δ-GaSe [P63mc] by SCAN (remark: doubtful: it includes the strain energy of another functional's geometry) → formation enthalpy -0.62 eV atom⁻¹ [measured: GaSe (phase not stated): formation enthalpy -35 kcal/mol (298 K, combustion calorimetry)]
Cu2Al3 [P-3m1], Ge substituting for Al (11-fold site), under +1.6% of biaxial strain in the (0001) plane, 1 in 27 by DFT-r2SCAN → substitution energy 0.96 eV
ordered Ge0.8Si0.2 [C2/m, No. 12], neutral silicon-on-germanium antisite (Si_Ge) (site 4 of 4), supercell size: 30 atoms by DFT-PBE → average outward displacement of the defect's nearest neighbors -0.044 Å, max. displacement of host atoms 0.047 Å
Au-Ga-Al compound AuGaAl [I-4m2, No. 119], biaxially strained by +4.5% in the (001) plane by DFT-PBEsol → lattice constant a 4.450 Å, unit-cell parameter c 5.689 Å
ZnGeAsP [I212121] by DFT-PBE → formation enthalpy -0.19 eV atom⁻¹
ordered SrZr0.5Ti0.5O3 [I4/m, No. 87], neutral zirconium vacancy (V_Zr), supercell size: 40 atoms by DFT-PBEsol → net magnetic moment of the simulation cell (spin only) 4 μ_B, maximum spin magnetic moment on a single atom 0.361 μ_B
monoclinic GaAlO3 [C2/m, No. 12], (1 0 0)-oriented surface, t_film = 11.8 Å by PET-OMat-S (machine-learned potential) → surface formation energy 0.41 J m⁻²
B4 magnesium selenide, (10-10)-oriented surface, t_film = 11.0 Å by PBE+D3(BJ) (remark: doubtful: it includes the strain energy of another functional's geometry) → surface formation energy 0.59 J m⁻²
ordered NiGe0.5Si0.5 [P2_1/m, No. 11], (0 0 1)-oriented surface, t_film = 11.5 Å by DFT-PBE → work function Φ 4.44 eV
lithium osmium silver oxide (LiOs2AgO6) [R32, No. 155], boron replacing oxygen (B_O) (next to 1 Li and 2 Os), substituted fraction x = 1/24 by DFT-PBEsol → lattice constant a 5.298 Å, unit-cell parameter c 13.25 Å, average nearest-neighbor distance at the 3-coordinate dopant site 2.066 Å, relative change in volume per atom 1.311 %
orthorhombic palladium monosilicide, (0 0 1)-oriented surface, t_film = 6.1 Å by DFT (LDA) (remark: doubtful: it includes the strain energy of another functional's geometry) → surface formation energy 1.88 J m⁻²
SnSi2C3 [Imm2], N substituting for C (4-fold site), 1 in 15 by DFT (LDA) (remark: doubtful: it includes the strain energy of another functional's geometry) → substitution energy -1.40 eV
zirconium titanium vanadium nitride (ZrTi3VN5) [I4mm, No. 107], (1 1 0)-oriented surface, t_film = 6.5 Å by DFT-PBE → magnetic moment per atom 0.06 μB/atom
ordered PtGe0.5Si0.5 [P2_1/m, No. 11], (0 1 0)-oriented surface, t_film = 7.3 Å by DFT-r2SCAN (remark: doubtful) → DOS at E_F 0.328 states/eV per atom
Sn4Ge7Si [P3m1], neutral Sn-on-Ge antisite (site 1 of 7), 36-atom cell, from the pure elements by MACE-MPA-0 (machine-learned potential) → energy of formation 0.32 eV
sodium chromium selenide (NaCrSe2) [R-3m, No. 166], (11-20)-oriented surface, t_film = 7.3 Å by DFT-PBE → maximum spin magnetic moment on a single atom 3.453 μ_B
rhombohedral BiFeO3 [R3c], Ge substituting for Bi, 1 in 6 by DFT-PBE → lattice constant a 5.527 Å, unit-cell parameter c 14.04 Å, average nearest-neighbor distance at the 6-coordinate dopant site 1.997 Å, relative change in volume per atom -3.025 %
Pt-Al compound Pt2Al3 [P-3m1, No. 164], (10-10)-oriented surface, t_film = 7.3 Å by PET-MAD-S 1.6 (machine-learned potential) → surface formation energy 2.04 J m⁻²
molybdenum boride (Mo3B2) [P4/mbm, No. 127], (1 0 0)-oriented surface, t_film = 6.0 Å by DFT-PBE → work function Φ 4.51 eV
Re3Ni [P63/mmc], (0001) surface, 6.6 Å film by DFT-PBE → work function Φ 5.27 eV
ordered BiSbSe1.5Te1.5 [P-1, No. 2], neutral tellurium-on-bismuth antisite (Te_Bi), relative to the pure elements, supercell of 30 atoms by BLYP+D3(BJ) (remark: doubtful: it includes the strain energy of another functional's geometry) → energy of formation 1.44 eV
MgNSe3 [R-3, No. 148], two-dimensional (2D) nanosheet, layer count 1 by PET-OMat-S (machine-learned potential) (remark: doubtful: it includes the strain energy of another functional's geometry) → formation enthalpy 0.04 eV atom⁻¹
lanthanum yttrium niobium oxide (La2YNbO7) [Ama2, No. 40] by DFT-PBE (remark: doubtful: the cell and its end members may not have kept one structure) → E_mix (ref. La3NbO7 and Y3NbO7, both Cmcm) -13.23 meV/atom
titanium chromium nitride (Ti3CrN4) [Pm-3m, No. 221] by DFT-PBE → DOS near E_F (about ±0.4 eV) 0.393 states/eV per atom, DOS spin polarization near E_F -3.37 %, maximum spin magnetic moment on a single atom 2.117 μ_B
KBrF6 [R-3], (11-20) surface, 3.8 Å film by MACE-MPA-0+D3(BJ) (machine-learned potential) → surface formation energy 0.21 J m⁻²
Pb3SnSeTe3 [P4/mmm, No. 123], antimony replacing lead (Sb_Pb) (next to 1 Se and 5 Te), substituted fraction x = 1/12 by PET-MAD-S 1.6 (machine-learned potential) → substitution energy 1.31 eV
anti-ThCr2Si2-type La2BiO2, (1 0 1)-oriented surface, t_film = 3.9 Å by DFT-PBEsol → DOS near E_F (about ±0.2 eV) 0.427 states/eV per atom
iron germanide (Fe3Ge2) [P-6m2, No. 187], (11-20)-oriented surface, t_film = 7.9 Å by PET-OMat-S (machine-learned potential) → surface formation energy 1.46 J m⁻²
Zr-Ti-Nb compound ZrTiNb [P-6m2, No. 187] by DFT-PBEsol → average volume per atom 18.6 Å³ per atom
molybdenum rhenium selenide (MoReSe4) [Cm, No. 8], two-dimensional (2D) nanosheet, layer count 1 by PBE+D3(BJ) → cleaving energy 0.59 J m⁻²
GeBi2S2Te2 [R3m, No. 160] by rev-vdW-DF2 → electron effective mass 0.20 mₑ
W3MoS4Se4 [Pm], Cl substituting for S (site 1 of 4), 1 in 8 by r2SCAN+D3(BJ) → lattice constant a 5.599 Å, b lattice parameter 3.232 Å, unit-cell parameter c 12.73 Å, average nearest-neighbor distance at the 3-coordinate dopant site 2.520 Å, relative change in volume per atom -0.104 %